{"formula": "Sn at the Σ19 (116)[1-10] symmetric tilt grain boundary in bcc Mo", "case": "areal solute density 1/0.61 nm⁻²", "xc": "RPBE", "remark": "only its sign in r2SCAN was checked against measurements", "effect of solute on work of separation, per solute atom, Rice-Wang (positive = cohesion-enhancing, negative = embrittling), without solute rearrangement to other surface sites [eV]": -1.05}
{"formula": "Si at the Cu/TaN coincidence phase boundary, (111) plane of Cu against the Ta-terminated (0001) plane of WC-type TaN", "case": "1 solute per 0.66 nm², 4:3 surface unit cell match, twist angle 30°, TaN strain -0.6% and -0.6%", "xc": "DFT (r2SCAN)", "remark": "this method missed its lab check; an idealized interface, with no sites tried inside the TaN; the host has moments that may be an artifact; the conductor would break within itself first", "Rice-Wang strengthening energy per solute atom (positive = strengthening, negative = embrittling), solute remaining on the TaN surface [eV]": 0.17, "ΔW_sep (solute on the TaN fracture surface) [J/m²]": 0.04}
{"formula": "Ru solute at the Σ3 (111)[1-10] STGB in fcc Cu", "case": "areal solute density 1/0.66 nm⁻²", "xc": "RPBE", "remark": "only its sign in r2SCAN was checked against measurements", "Rice-Wang change in work of separation per solute atom, solute at its most stable site on either fracture surface (negative if embrittling) [eV]": 0.09}
{"formula": "interstitial O at the (112)[1-10] symmetric tilt grain boundary in C11b MoSi2", "case": "one solute atom per 0.82 nm²", "xc": "DFT-PBEsol", "remark": "not checked against measurements", "Rice-Wang change in work of separation per solute atom, solute at its most stable site on either fracture surface (negative if embrittling) [eV]": -2.89}
{"formula": "Sn substituting for Ni at the Σ5 (310)[001] symmetric tilt grain boundary in NiAl with the CsCl structure", "case": "areal solute density 1/0.78 nm⁻²", "xc": "DFT (r2SCAN)", "remark": "not checked against measurements; the host has moments that may be an artifact", "Rice-Wang change in work of separation per solute atom, solute at its most stable site on either fracture surface (negative if embrittling) [eV]": -2.93, "W_sep(segregated) − W_sep(clean), solute at the lowest-energy site on either fracture surface [J/m²]": -0.60, "energy to transfer the solute from a substitutional site in bulk NiAl to its most stable site on either fracture surface [eV]": -4.75}
{"formula": "C1 (CaF2-type) CoSi2 with Mn substituted on Co sites at the Σ11 (113)[1-10] symmetric tilt grain boundary", "case": "areal solute density 1/0.94 nm⁻²", "xc": "DFT (r2SCAN)", "remark": "not checked against measurements; the fracture surfaces are metastable; the host has moments that may be an artifact", "effect of solute on work of separation, per solute atom, Rice-Wang (positive = cohesion-enhancing, negative = embrittling), without solute rearrangement to other surface sites [eV]": -0.43, "Δ(2γ_int), solute left at its as-cleaved site [J/m²]": -0.07, "E_seg^FS (substitutional in bulk CoSi2 → as-cleaved surface site, negative = bound) [eV]": -1.53}
{"formula": "substitutional W on Ti sites at the (131) twin boundary of C54-TiSi2", "case": "A = 0.73 nm² per solute, unit cell set with c > b > a", "xc": "DFT (r2SCAN)", "remark": "not checked against measurements", "Rice-Wang change in work of separation per solute atom, solute at its most stable site on either fracture surface (negative if embrittling) [eV]": -0.11, "W_sep(segregated) − W_sep(clean), solute at the lowest-energy site on either fracture surface [J/m²]": -0.02, "energy to transfer the solute from a substitutional site in bulk TiSi2 to its most stable site on either fracture surface [eV]": -0.02}
{"formula": "RuAl (CsCl prototype), Σ3 (111)[1-10] symmetric tilt grain boundary, Mn on Ru site", "case": "areal solute density 1/0.62 nm⁻²", "xc": "RPBE", "remark": "not checked against measurements; the fracture surfaces are metastable", "Rice-Wang change in work of separation per solute atom, solute at its most stable site on either fracture surface (negative if embrittling) [eV]": -0.98}
{"formula": "interstitial C at the coincidence interface of Pnma NiSi(010) with Ta-terminated WC-type TaN(0001)", "case": "1 solute per 1.42 nm², 5:19 surface unit cell match, twist angle 7.4°, TaN strain 3.5% and -3%", "xc": "DFT (r2SCAN)", "remark": "this method missed its lab check; an idealized interface, with no sites tried inside the TaN; the host has moments that may be an artifact; the conductor would break within itself first", "Rice-Wang strengthening energy per solute atom (positive = strengthening, negative = embrittling), solute remaining on the TaN surface [eV]": -1.14, "ΔW_sep (solute on the TaN fracture surface) [J/m²]": -0.13}
{"formula": "Si substituting for Al at the coincidence interface of RhAl(110) with O-terminated α-quartz SiO2(0001)", "case": "one solute atom per 1.25 nm², matched at 10:6 surface cells, rotated by 0°, SiO2 strained by 0.9% and -1.1%", "xc": "DFT (r2SCAN)", "remark": "this method missed its lab check; an idealized interface, with no sites tried inside the SiO2; the partner has distorted; the conductor would break within itself first; the fracture surfaces are metastable; the bare oxygen-rich face may have a lower form", "Rice-Wang strengthening energy per solute atom (positive = strengthening, negative = embrittling), solute remaining on the RhAl surface [eV]": -1.32, "ΔW_sep (solute on the RhAl fracture surface) [J/m²]": -0.17}
{"formula": "carbon at the (11-21)[1-100] symmetric tilt grain boundary in hcp ruthenium", "case": "areal solute density 1/0.84 nm⁻²", "xc": "DFT-PBEsol", "remark": "only its sign in r2SCAN was checked against measurements", "Rice-Wang change in work of separation per solute atom, solute at its most stable site on either fracture surface (negative if embrittling) [eV]": -1.34}
{"formula": "O solute at the Σ3 (111)[1-10] STGB in fcc Ir", "case": "areal solute density 1/0.77 nm⁻²", "xc": "DFT-PBEsol", "remark": "only its sign in r2SCAN was checked against measurements", "Rice-Wang change in work of separation per solute atom, solute at its most stable site on either fracture surface (negative if embrittling) [eV]": -3.91}